Relaxed structures from a DFT study of the ligand transfer F* + Hhfac → hfac* + HF, which hands hfac to a top Al atom (originally bonded to 6 F) on α-AlF3(01-12) at its sixfold site

They can include metastable forms and reference structures, such as a clean host or a free molecule. Learned potentials proposed many of the starting structures, and made any amorphous part.

A slab (Al48C5F150H2O2), relaxed in r2SCAN+rVV10 with the first 56 atoms held:
207
Lattice="13.872 0 0 0.5614 13.8607 0 0 0 27.5" pbc="T T F"
F 6.68 0.451 6
F 13.616 0.451 6.001
F 3.353 3.916 6
F 10.285 3.914 6.001
F 6.958 7.379 6.001
F 13.898 7.383 6
F 3.633 10.847 6
F 10.57 10.849 6
F 1.965 0.369 7.363
F 8.901 0.369 7.363
F 3.991 1.794 7.396
F 10.927 1.794 7.397
F 5.574 3.834 7.363
F 12.509 3.834 7.362
F 0.663 5.26 7.395
F 7.6 5.259 7.396
F 2.246 7.3 7.363
F 9.181 7.299 7.362
F 4.272 8.725 7.396
F 11.207 8.725 7.395
F 5.854 10.765 7.363
F 12.791 10.765 7.363
F 0.944 12.19 7.396
F 7.88 12.19 7.396
Al 0.153 0.141 7.579
Al 7.089 0.141 7.579
Al 3.762 3.606 7.579
Al 10.697 3.606 7.58
Al 0.434 7.072 7.579
Al 7.37 7.071 7.579
Al 4.042 10.536 7.579
Al 10.978 10.537 7.579
Al 3.605 0.18 7.966
Al 10.541 0.18 7.967
Al 0.277 3.646 7.966
Al 7.214 3.645 7.967
Al 3.886 7.111 7.966
Al 10.822 7.111 7.965
Al 0.559 10.576 7.966
Al 7.494 10.576 7.966
F 6.93 1.913 8.076
F 13.866 1.913 8.076
F 2.002 3.298 8.083
F 8.938 3.297 8.086
F 3.603 5.378 8.076
F 10.539 5.378 8.075
F 5.611 6.763 8.085
F 12.546 6.763 8.082
F 7.211 8.843 8.075
F 14.147 8.843 8.077
F 2.283 10.227 8.084
F 9.219 10.228 8.083
F 3.883 12.308 8.076
F 10.819 12.308 8.077
F 5.891 13.693 8.084
F 12.827 13.693 8.084
F 4.14 3.342 9.421
F 0.814 6.806 9.423
F 7.744 6.803 9.423
F 4.42 10.267 9.421
F 11.36 10.259 9.414
F 1.1 13.728 9.415
F 11.057 3.359 9.461
F 8.012 13.749 9.455
F 3.307 0.611 9.615
F 10.222 0.608 9.608
F 6.923 4.061 9.623
F 13.845 4.072 9.614
F 3.569 7.541 9.614
F 10.506 7.523 9.616
F 7.167 11.007 9.606
F 14.117 10.999 9.616
F 11.502 12.399 10.844
F 5.466 0.6 10.94
F 12.4 0.59 10.851
F 0.684 2.012 10.874
F 7.607 2.012 10.928
F 2.134 4.072 10.871
F 4.273 5.489 10.878
F 11.209 5.478 10.935
F 5.732 7.537 10.878
F 12.673 7.529 10.867
F 0.945 8.947 10.887
F 7.875 8.944 10.855
F 2.411 10.995 10.883
F 9.343 10.988 10.868
F 4.557 12.412 10.87
F 9.072 4.064 10.951
Al 0.275 0.277 11.125
Al 3.88 3.746 11.138
Al 0.548 7.204 11.139
Al 7.484 7.207 11.14
Al 4.162 10.676 11.132
Al 11.098 10.67 11.123
Al 7.221 0.275 11.208
Al 10.825 3.733 11.225
Al 3.743 0.285 11.347
Al 10.686 0.268 11.323
Al 0.423 3.742 11.35
Al 4.02 7.214 11.347
Al 0.695 10.675 11.348
Al 7.627 10.67 11.32
Al 7.352 3.747 11.367
Al 10.957 7.209 11.35
F 3.484 2.049 11.613
F 10.439 2.012 11.626
F 5.59 3.428 11.603
F 12.561 3.396 11.61
F 7.089 5.52 11.613
F 14.042 5.507 11.618
F 2.268 6.892 11.613
F 9.198 6.902 11.618
F 3.77 8.98 11.615
F 10.706 8.981 11.599
F 5.877 10.348 11.609
F 12.814 10.353 11.615
F 7.383 12.417 11.623
F 14.319 12.438 11.612
F 2.547 13.812 11.598
F 9.51 13.782 11.609
F 13.828 0.74 12.863
F 3.579 4.219 12.877
F 7.165 7.697 12.882
F 14.111 7.668 12.878
F 3.879 11.148 12.875
F 10.784 11.149 12.862
F 6.984 0.697 12.961
F 10.588 4.14 12.97
F 8.002 10.318 13.04
F 11.675 13.789 13.029
F 0.852 3.473 13.063
F 7.684 3.504 13.084
F 4.409 6.943 13.069
F 11.366 6.995 13.06
F 1.093 10.405 13.069
F 4.651 13.857 13.059
F 8.156 12.465 14.238
F 11.24 2.079 14.301
F 9.113 0.625 14.414
F 2.115 0.651 14.411
F 4.256 2.151 14.4
F 12.718 4.13 14.362
F 7.861 5.64 14.449
F 2.388 7.588 14.412
F 9.318 7.639 14.375
F 4.546 9.084 14.381
F 11.509 9.099 14.401
F 12.958 11.065 14.403
F 1.238 12.542 14.402
Al 0.383 0.416 14.502
Al 3.978 3.889 14.527
F 5.712 4.119 14.477
F 0.952 5.622 14.464
Al 0.643 7.354 14.529
Al 7.591 7.368 14.527
Al 4.252 10.812 14.524
Al 11.223 10.823 14.499
F 6.018 11.014 14.543
Al 7.356 0.363 14.69
Al 10.98 3.843 14.726
Al 10.849 0.401 14.803
Al 7.811 10.787 14.806
Al 3.88 0.403 14.885
Al 0.551 3.863 14.898
Al 7.494 3.853 14.921
Al 4.151 7.339 14.899
Al 11.084 7.34 14.888
Al 0.842 10.798 14.902
F 5.632 0.035 15.007
F 9.253 3.522 15.025
F 10.738 5.595 15.039
F 12.63 0.067 15.1
F 0.234 2.05 15.121
F 7.16 2.064 15.131
F 2.356 3.56 15.105
F 3.839 5.547 15.128
F 12.892 7.038 15.112
F 5.959 7.075 15.105
F 0.515 9.006 15.129
F 2.633 10.471 15.098
F 9.587 10.493 15.076
F 4.106 12.45 15.124
F 11.079 12.466 15.127
F 7.481 9.037 15.195
F 8.242 13.652 16.419
F 3.603 0.798 16.48
O 10.6 0.849 16.516
O 11.343 3.515 16.481
F 0.289 4.201 16.514
F 7.243 4.272 16.516
F 3.869 7.788 16.478
F 10.768 7.808 16.457
F 0.557 11.227 16.485
F 7.665 11.415 16.451
H 7.978 12.627 16.546
C 11.06 0.922 17.698
C 11.627 3.295 17.669
F 12.142 5.611 17.827
F 12.323 12.552 17.852
C 11.558 2.048 18.315
C 12.008 4.509 18.545
F 10.291 12.994 18.464
C 11.549 13.458 18.469
F 13.133 4.274 19.224
H 11.863 1.988 19.349
F 11.02 4.703 19.44
F 11.954 13.567 19.733

A slab (Al48C5F150H2O2), relaxed in r2SCAN+rVV10 with the first 56 atoms held:
207
Lattice="13.872 0 0 0.5614 13.8607 0 0 0 27.5" pbc="T T F"
F 6.68 0.451 6
F 13.616 0.451 6.001
F 3.353 3.916 6
F 10.285 3.914 6.001
F 6.958 7.379 6.001
F 13.898 7.383 6
F 3.633 10.847 6
F 10.57 10.849 6
F 1.965 0.369 7.363
F 8.901 0.369 7.363
F 3.991 1.794 7.396
F 10.927 1.794 7.397
F 5.574 3.834 7.363
F 12.509 3.834 7.362
F 0.663 5.26 7.395
F 7.6 5.259 7.396
F 2.246 7.3 7.363
F 9.181 7.299 7.362
F 4.272 8.725 7.396
F 11.207 8.725 7.395
F 5.854 10.765 7.363
F 12.791 10.765 7.363
F 0.944 12.19 7.396
F 7.88 12.19 7.396
Al 0.153 0.141 7.579
Al 7.089 0.141 7.579
Al 3.762 3.606 7.579
Al 10.697 3.606 7.58
Al 0.434 7.072 7.579
Al 7.37 7.071 7.579
Al 4.042 10.536 7.579
Al 10.978 10.537 7.579
Al 3.605 0.18 7.966
Al 10.541 0.18 7.967
Al 0.277 3.646 7.966
Al 7.214 3.645 7.967
Al 3.886 7.111 7.966
Al 10.822 7.111 7.965
Al 0.559 10.576 7.966
Al 7.494 10.576 7.966
F 6.93 1.913 8.076
F 13.866 1.913 8.076
F 2.002 3.298 8.083
F 8.938 3.297 8.086
F 3.603 5.378 8.076
F 10.539 5.378 8.075
F 5.611 6.763 8.085
F 12.546 6.763 8.082
F 7.211 8.843 8.075
F 14.147 8.843 8.077
F 2.283 10.227 8.084
F 9.219 10.228 8.083
F 3.883 12.308 8.076
F 10.819 12.308 8.077
F 5.891 13.693 8.084
F 12.827 13.693 8.084
F 4.14 3.339 9.421
F 0.82 6.795 9.414
F 7.742 6.811 9.424
F 4.428 10.271 9.422
F 1.102 13.725 9.418
F 8.026 13.737 9.424
F 11.056 3.354 9.455
F 11.341 10.285 9.451
F 3.291 0.605 9.616
F 10.218 0.593 9.611
F 6.914 4.072 9.617
F 13.843 4.066 9.614
F 3.567 7.54 9.613
F 10.502 7.522 9.613
F 7.194 11 9.62
F 14.113 11.014 9.606
F 12.676 7.52 10.848
F 2.418 11 10.848
F 5.456 0.605 10.882
F 12.398 0.582 10.86
F 0.679 2.004 10.88
F 7.601 2.02 10.886
F 2.132 4.062 10.871
F 9.067 4.067 10.943
F 4.271 5.488 10.882
F 11.209 5.471 10.912
F 5.728 7.537 10.873
F 0.959 8.942 10.86
F 7.878 8.954 10.891
F 9.349 11.002 10.936
F 4.557 12.416 10.888
F 11.494 12.401 10.905
Al 0.274 0.27 11.127
Al 7.21 0.281 11.14
Al 3.88 3.746 11.135
Al 0.547 7.2 11.124
Al 7.484 7.213 11.141
Al 4.164 10.676 11.136
Al 10.822 3.737 11.216
Al 11.103 10.666 11.206
Al 3.744 0.286 11.348
Al 10.677 0.272 11.33
Al 0.419 3.738 11.348
Al 4.019 7.217 11.348
Al 10.958 7.203 11.343
Al 0.704 10.67 11.315
Al 7.349 3.753 11.357
Al 7.634 10.682 11.364
F 3.49 2.046 11.617
F 10.43 2.02 11.61
F 5.59 3.424 11.6
F 12.557 3.394 11.608
F 7.084 5.518 11.612
F 14.046 5.502 11.615
F 2.266 6.89 11.609
F 9.196 6.889 11.609
F 3.768 8.982 11.615
F 10.71 8.961 11.607
F 12.843 10.332 11.608
F 5.873 10.361 11.618
F 7.371 12.447 11.618
F 14.334 12.43 11.618
F 2.552 13.814 11.615
F 9.484 13.815 11.616
F 6.909 0.748 12.882
F 13.821 0.716 12.872
F 3.577 4.215 12.875
F 7.147 7.682 12.873
F 14.11 7.674 12.857
F 3.838 11.143 12.885
F 10.58 4.14 12.962
F 11.381 6.942 13.037
F 1.181 10.407 13.026
F 10.841 11.093 12.956
F 11.637 13.846 13.039
F 4.14 0.011 13.069
F 0.846 3.452 13.059
F 7.679 3.482 13.077
F 4.394 6.952 13.074
F 7.99 10.412 13.09
F 13.018 11.098 14.231
F 11.21 2.09 14.315
F 9.312 7.616 14.334
F 11.523 9.05 14.319
F 2.116 0.648 14.372
F 4.267 2.151 14.411
F 12.714 4.118 14.355
F 0.952 5.606 14.413
F 7.848 5.633 14.444
F 2.374 7.575 14.426
F 4.493 9.093 14.42
F 8.146 12.556 14.417
Al 0.382 0.435 14.512
Al 7.292 0.423 14.532
F 9.05 0.657 14.506
Al 3.975 3.892 14.525
F 5.711 4.12 14.462
Al 0.632 7.332 14.501
Al 7.584 7.37 14.517
Al 4.252 10.827 14.533
F 5.992 11.031 14.466
F 1.239 12.547 14.532
Al 10.971 3.859 14.721
Al 11.275 10.778 14.683
Al 10.831 0.412 14.816
Al 0.831 10.777 14.789
Al 3.876 0.413 14.897
Al 0.549 3.868 14.886
Al 7.488 3.874 14.915
Al 4.145 7.335 14.915
Al 11.078 7.353 14.855
Al 7.794 10.798 14.927
F 9.24 3.53 15.025
F 10.734 5.6 15.026
F 5.664 0.089 15.11
F 12.629 0.095 15.112
F 0.245 2.058 15.138
F 7.144 2.06 15.141
F 2.354 3.552 15.095
F 3.831 5.54 15.133
F 12.901 7.022 15.111
F 5.942 7.056 15.095
F 0.508 9.009 15.064
F 9.572 10.497 15.096
F 4.11 12.472 15.128
F 11.081 12.527 15.076
F 7.455 9.003 15.156
F 2.598 10.526 15.151
F 10.755 7.799 16.427
F 11.914 10.549 16.402
F 14.175 11.069 16.439
F 3.537 0.821 16.476
O 10.602 0.872 16.539
O 11.336 3.544 16.479
F 0.298 4.232 16.498
F 7.221 4.254 16.516
F 3.841 7.761 16.496
H 12.93 10.796 16.538
F 7.504 11.238 16.507
C 11.067 0.963 17.717
C 11.619 3.34 17.669
F 12.143 5.655 17.803
F 12.673 12.76 18.046
C 11.551 2.099 18.327
F 10.516 12.815 18.272
C 12.006 4.562 18.532
C 11.634 13.501 18.494
F 13.131 4.327 19.211
H 11.853 2.049 19.362
F 11.02 4.767 19.427
F 11.786 13.667 19.807

A slab (Al48C5F149HO2), relaxed in r2SCAN+rVV10 with the first 56 atoms held:
205
Lattice="13.872 0 0 0.5614 13.8607 0 0 0 27.5" pbc="T T F"
F 6.68 0.451 6
F 13.616 0.451 6.001
F 3.353 3.916 6
F 10.285 3.914 6.001
F 6.958 7.379 6.001
F 13.898 7.383 6
F 3.633 10.847 6
F 10.57 10.849 6
F 1.965 0.369 7.363
F 8.901 0.369 7.363
F 3.991 1.794 7.396
F 10.927 1.794 7.397
F 5.574 3.834 7.363
F 12.509 3.834 7.362
F 0.663 5.26 7.395
F 7.6 5.259 7.396
F 2.246 7.3 7.363
F 9.181 7.299 7.362
F 4.272 8.725 7.396
F 11.207 8.725 7.395
F 5.854 10.765 7.363
F 12.791 10.765 7.363
F 0.944 12.19 7.396
F 7.88 12.19 7.396
Al 0.153 0.141 7.579
Al 7.089 0.141 7.579
Al 3.762 3.606 7.579
Al 10.697 3.606 7.58
Al 0.434 7.072 7.579
Al 7.37 7.071 7.579
Al 4.042 10.536 7.579
Al 10.978 10.537 7.579
Al 3.605 0.18 7.966
Al 10.541 0.18 7.967
Al 0.277 3.646 7.966
Al 7.214 3.645 7.967
Al 3.886 7.111 7.966
Al 10.822 7.111 7.965
Al 0.559 10.576 7.966
Al 7.494 10.576 7.966
F 6.93 1.913 8.076
F 13.866 1.913 8.076
F 2.002 3.298 8.083
F 8.938 3.297 8.086
F 3.603 5.378 8.076
F 10.539 5.378 8.075
F 5.611 6.763 8.085
F 12.546 6.763 8.082
F 7.211 8.843 8.075
F 14.147 8.843 8.077
F 2.283 10.227 8.084
F 9.219 10.228 8.083
F 3.883 12.308 8.076
F 10.819 12.308 8.077
F 5.891 13.693 8.084
F 12.827 13.693 8.084
F 4.142 3.338 9.42
F 0.813 6.804 9.423
F 7.746 6.809 9.424
F 4.421 10.27 9.423
F 11.356 10.266 9.419
F 1.098 13.728 9.419
F 8.029 13.734 9.423
F 11.057 3.358 9.461
F 3.294 0.604 9.616
F 10.22 0.605 9.61
F 6.92 4.073 9.618
F 13.846 4.068 9.615
F 3.571 7.537 9.614
F 10.509 7.522 9.617
F 7.18 11.002 9.615
F 14.117 10.998 9.616
F 5.46 0.6 10.884
F 12.396 0.586 10.868
F 0.684 2.007 10.875
F 7.607 2.016 10.881
F 2.136 4.064 10.871
F 9.074 4.065 10.949
F 4.276 5.484 10.88
F 11.212 5.476 10.935
F 5.733 7.534 10.873
F 12.675 7.527 10.87
F 0.946 8.944 10.887
F 7.88 8.952 10.881
F 2.409 10.992 10.879
F 9.344 10.999 10.878
F 4.557 12.412 10.881
F 11.492 12.405 10.859
Al 0.276 0.274 11.131
Al 7.213 0.279 11.138
Al 3.883 3.743 11.136
Al 0.55 7.201 11.14
Al 7.486 7.21 11.141
Al 4.162 10.673 11.139
Al 11.096 10.67 11.134
Al 10.828 3.735 11.226
Al 3.746 0.281 11.35
Al 10.68 0.271 11.329
Al 4.023 7.212 11.349
Al 0.695 10.672 11.35
Al 7.631 10.678 11.35
Al 0.425 3.739 11.35
Al 7.354 3.749 11.356
Al 10.959 7.209 11.353
F 3.494 2.042 11.615
F 10.434 2.015 11.625
F 5.596 3.419 11.597
F 12.561 3.392 11.61
F 7.092 5.515 11.614
F 14.045 5.502 11.618
F 2.27 6.887 11.61
F 9.2 6.897 11.615
F 3.774 8.976 11.615
F 10.705 8.98 11.6
F 5.878 10.355 11.614
F 12.813 10.354 11.613
F 7.38 12.442 11.615
F 14.322 12.436 11.614
F 2.553 13.812 11.615
F 9.489 13.806 11.61
F 6.925 0.746 12.88
F 13.827 0.736 12.868
F 3.584 4.206 12.876
F 7.162 7.683 12.874
F 14.118 7.661 12.88
F 3.855 11.141 12.876
F 10.794 11.146 12.873
F 10.589 4.134 12.972
F 11.623 13.8 13.048
F 4.143 0.006 13.068
F 0.853 3.464 13.062
F 7.688 3.472 13.074
F 4.409 6.941 13.07
F 11.368 6.989 13.06
F 1.083 10.402 13.071
F 8.02 10.405 13.072
F 11.209 2.068 14.313
F 2.127 0.636 14.398
F 4.274 2.141 14.409
F 12.718 4.105 14.364
F 7.862 5.626 14.425
F 2.391 7.573 14.417
F 9.318 7.613 14.378
F 4.545 9.078 14.411
F 11.497 9.091 14.404
F 6.008 11.036 14.429
F 12.948 11.051 14.426
F 1.231 12.536 14.404
F 8.159 12.544 14.39
Al 0.39 0.408 14.504
Al 7.303 0.415 14.531
F 9.065 0.622 14.519
Al 3.982 3.881 14.527
F 5.72 4.107 14.456
F 0.95 5.61 14.462
Al 0.646 7.346 14.532
Al 7.586 7.361 14.521
Al 4.265 10.813 14.523
Al 11.206 10.815 14.519
Al 10.979 3.839 14.732
Al 10.847 0.392 14.834
Al 3.885 0.399 14.905
Al 0.555 3.853 14.898
Al 7.496 3.868 14.91
Al 4.156 7.33 14.911
Al 11.082 7.336 14.891
Al 0.841 10.789 14.909
Al 7.776 10.799 14.909
F 9.246 3.52 15.025
F 10.744 5.586 15.04
F 5.68 0.075 15.101
F 12.63 0.07 15.1
F 0.247 2.039 15.125
F 7.162 2.051 15.138
F 2.36 3.543 15.097
F 3.842 5.531 15.126
F 5.956 7.038 15.1
F 12.894 7.032 15.109
F 0.523 8.998 15.132
F 7.456 9.007 15.142
F 2.639 10.485 15.095
F 9.579 10.503 15.094
F 4.131 12.459 15.127
F 11.081 12.47 15.136
F 3.584 0.816 16.487
O 10.604 0.841 16.546
O 11.338 3.505 16.485
F 0.295 4.188 16.514
F 7.23 4.265 16.506
F 3.862 7.748 16.494
F 10.775 7.79 16.464
F 0.566 11.218 16.492
F 7.509 11.251 16.488
C 11.09 0.92 17.72
C 11.652 3.293 17.667
F 12.161 5.611 17.807
F 12.34 12.548 17.874
C 11.607 2.046 18.318
C 12.032 4.515 18.533
F 10.32 13.012 18.511
C 11.58 13.461 18.499
F 13.156 4.288 19.215
H 11.934 1.99 19.345
F 11.041 4.71 19.425
F 12.004 13.576 19.756
